Simulation summary

wurtzite-kesterite Cu2S4SnZn by r2SCAN+rVV10 → density ρ 4.66 g/cm^3, formation energy with respect to competing phases 11 meV per atom, cohesive energy 3.78 eV atom⁻¹ [measured: Cu2S4SnZn (kesterite, I-4): density = 4.56 g/cm³]
Mn2Zr (P63/mmc, hexagonal) by r²SCAN → density ρ 6.70 g/cm^3, formation energy with respect to competing phases -65 meV per atom, cohesive energy 4.22 eV atom⁻¹, total density of states (TDOS) at EF 0.49 per eV per atom